DFT results

When cubic tantalum nitride (Fm-3m, #225) is calculated with PBEsol + non-self-consistent spin-orbit coupling on rescaled r2SCAN geometries (remark: not checked against measurements), the area-normalized bulk ballistic conductance G_bal/A along [1-10] at 300 K is 1.58 ×10¹⁵ S/m².
When the dissociation of adsorbed HCOOH into adsorbed HCOO and H on CH2CHCHCH2-precovered Ru(0001) (2.0 CH2CHCHCH2 per nm²) (1.02 nm² of surface per periodic cell) is calculated with RPBE//rev-vdW-DF2 (remark: not checked against measurements), the ΔE of reaction with adsorbates at infinite separation is -0.88 eV.
When the (7 -1 1) surface of Co (Fm-3m) (unreconstructed, vicinal to (100)) is calculated with RPBE on rescaled PBEsol geometries (remark: not checked against measurements), the surface energy γ is 2.28 J m-2.
We ran HSE on Mg on Al's site next to Mg on Al's site in α-Al2O3 (R-3c) (charge +1, spin 3/2, about C1 symmetry, nucleus: O with 3 Al at 1.86 to 2.19 Å and 1 Mg at 1.97 Å, 2.95 Å from the atom with the most spin) (remark: the ground state is unsure) and found that its net p-electron spin within the atom's projector augmented-wave sphere is 0.567 electrons.
When interstitial-type O defect near the boundary of non-crystalline HfO2 on non-crystalline In2O3 (charge-dependent bonding (+2: 1 In + 2 O, -2: 4 In), 6.8 Å within a-In2O3 from interface 1) is calculated with TASK (remark: one site in one model; a metastable level in HSE06; the glass itself may hold the carrier; the defect moves or rebonds away from this site; the same calculation in HSE06 missed its lab check), the +1/0 CTL referenced to the VBM of amorphous In2O3 is 0.34 eV.
We ran rev-vdW-DF2 with HSE06 band edges on iridium at the boron position (Ir_B) in cubic boron arsenide (using elemental reference phases for the atomic chemical potentials) (remark: not checked against measurements) and found that its energy of defect formation with the Fermi level at the gap centre is 3.24 eV and its most stable charge state with the Fermi level at midgap is 0.00 e.
We ran PBEsol on r2SCAN+rVV10 geometries on a shorted FeCAP made of (001)-oriented Pca21 HfO2 and W(110) electrodes (8 cation planes thick, bcc W strained to fit the film, abrupt single-domain model, polarization counted from cubic fluorite, with 1 O removed for each outermost cation at its top interface, polarized toward the top interface) (remark: not checked against measurements) and found that its change in electron barrier height at the top interface relative to the stoichiometric interface is -1.47 eV.
When the reaction F* + H* → HF(g) (recombinative desorption) at neighbouring atoms of two dimers in one row (Ge-F and Sn-H) on otherwise H-covered Ge(001) with a (2×1) reconstruction (cell cross-section 2.56 nm² parallel to the surface) is calculated with HSE06-D3(BJ)//r2SCAN+rVV10 (remark: not checked against measurements), the net reaction energy to the desorbed, separated products is 1.48 eV, the reaction energy with products still adsorbed is 1.17 eV and the energy needed to release the adsorbed product into the gas phase is 0.31 eV.
We ran PBEsol on HSE06 geometries on a defect pair of silicon at the gallium position and a gallium-site vacancy (Si_Ga–V_Ga) in zinc-blende gallium phosphide (-1 charge state, S = 1/2, symmetry close to C1) and found that its total net spin on gallium atoms is 0.12 electrons, its total net spin on phosphorus atoms is 0.88 electrons and its total net spin on silicon atoms is 0.00 electrons.
When one Ne atom in a-MgSiO3 (at one cell's bottleneck, in a ring of 2 Mg, 3 Si and 5 O atoms, centred 2.03 Å from the nearest atom of the undisturbed glass, closest contact Ne to O 2.31 Å) is calculated with transition-state theory on r2SCAN+rVV10 (remark: not checked against measurements; a learned potential made the glass; bonds of the glass change; uncertain by an order of magnitude or more; a real film may be far more permeable), the common logarithm of that cell's permeation coefficient in mol/(m s Pa) for a dilute gas at 25 °C is -36.4, the common logarithm of that cell's permeation coefficient in mol/(m s Pa) for a dilute gas at 200 °C is -28.1, the common logarithm of that cell's permeation coefficient in mol/(m s Pa) for a dilute gas at 400 °C is -23.9 and the common logarithm of that cell's permeation coefficient in mol/(m s Pa) for a dilute gas at 900 °C is -19.6.
We ran PBEsol ΔSCF on HSE06 geometries on an O atom (bonded to 1 H at 0.97 Å, 1 Ga at 1.99 Å, 1 Zn at 2.17 Å and 1 In at 2.20 Å; bonded to the added H; 3.2 Å into the amorphous InGaZnO4 from the interface) at Cu on Ga's site with added H (charge 0; spin moment 1 μB; 3.6 Å into the amorphous InGaZnO4 from the interface) in a stack of model 2 of an amorphous SiO2 film on amorphous InGaZnO4 (remark: atoms' shifts narrowly missed their lab check; one small model of the interface; the mean of any spin-split line; a lower structure may be missing) and found that its change in the same atom's O 1s binding energy on introducing the defect is 1.95 eV.
We ran optB86b-vdW on r2SCAN geometries on indium diffusion via vacancies in hexagonal niobium diboride (P6/mmm, #191) (Nb-site substitutional–vacancy pair, vacancy also on the Nb site) (remark: not checked against measurements; activation energies built on it missed their lab check) and found that its in-plane migration barrier, (001) plane is 5.53 eV, its upper limit on the migration energy for diffusion in all three dimensions is 8.17 eV and its maximum saddle-point energy of the dopant-moving jumps, with the lowest dopant–vacancy pair as zero is 0.84 eV.
When I substituted for one Ti atom 2.2 Å below the TiN(100) surface is calculated with r2SCAN+rVV10 on rescaled rev-vdW-DF2 geometries (remark: the same calculation in rev-vdW-DF2 missed its lab check on pure metals; run without spin, though it may be magnetic; metastable, as the impurity lies over 1 eV lower away from the site), the substitutional formation energy E_f (μ_I from gaseous HI minus 1/2 H2, μ_Ti from bulk solid Ti) is 12.91 eV and the E_seg (vs. equivalent site 4.2 Å deep, negative when this site is preferred) is 0.91 eV.
We ran harmonic transition-state theory on RPBE//rev-vdW-DF2 on the reaction H2* → 2 H* on Ru/Si-terminated CsCl-type RuSi(110) precovered with 6.2 P per nm² (0.97 nm² of surface per periodic cell) and found that its log10 k_fwd (s⁻¹) at 200 °C is 2.1, its log10 k_fwd (s⁻¹) at 300 °C is 3.6, its log10 k_fwd (s⁻¹) at 400 °C is 4.7, its common logarithm of the rate constant of the back reaction in s⁻¹ per site, at 300 °C and unit coverages is 7.2 and its log₁₀ of the surface reaction probability per collision from the gas phase at 300 °C is -9.1.
When a Ga atom (bonded to 4 O and 1 H; to 4 O without the defect; 1.92 Å from the defect) at interstitial H (charge -1; as H on metal; nearest metals Zn at 1.6 Å, Ga at 1.9 Å, Ga at 2.7 Å, Zn at 2.7 Å and Zn at 3.6 Å) in amorphous In-Ga-Zn oxide (In:Ga:Zn = 1:3:2) is calculated with r²SCAN (remark: not checked against measurements; a learned potential made the glass; usually not the lowest form at this charge; without the cell's charged background, about 0.2 eV higher per unit of positive charge; with the core hole its sign may differ), the initial-state contribution to the Ga 1s binding energy shift from the average over Ga atoms in the defect-free film is -0.32 eV and the initial-state chemical shift of the Ga 1s XPS binding energy from the same atom's defect-free value is -0.32 eV.
When P on Si's site next to P on Si's site in β-Si3N4 (P63/m) (net spin 1 μB at charge +1 and 0 μB at charge 0, in a metastable form at charge +1) is calculated with HISS (remark: it has rearranged away from the named sites; one charge is never the lowest (negative U); such barriers missed their lab check, and real ones can be far lower), the Marcus barrier height for electron trapping at the defect with charge +1 is 1.32 eV and the Marcus-theory energy barrier to hole capture, initial charge 0 is 0.10 eV.